Formula	System	Theory	Remark	Result
bare TiN(100) slab	reaction Ru(chd)(CO)3 → Ru(chd)(CO)2* + CO* (Ru(chd)(CO)3 = tricarbonyl(1,3-cyclohexadiene)ruthenium) at a full inhibitor layer of trimethoxy(propyl)silane (bound by Si(nPr)(OMe)3 → SiC5H13O2* + CH3O*; 1.7 per nm²), less one molecule per cell,, 1.78 nm² surface unit cell	r²SCAN+rVV10	-	reacting Ru-C distance at the transition state 3.19 Å; reacting C-Ti distance at the transition state 3.26 Å
pristine Cu(111)	reaction Ru(tmm)(CO)3 → Ru(tmm)(CO)2* + CO* (Ru(tmm)(CO)3 = tricarbonyl(trimethylenemethane)ruthenium) at a full inhibitor layer of butanoic acid (bound by nPrCOOH → C4H7O2* + ½ H2; 6.1 per nm²), 1.48 nm² surface unit cell	r²SCAN+rVV10	a surface atom is drawn up, over an unknown barrier; an unconfirmed saddle; the inhibitors move aside, over an unknown barrier	reacting Ru-C distance at the transition state 2.69 Å; reacting C-Cu distance at the transition state 1.82 Å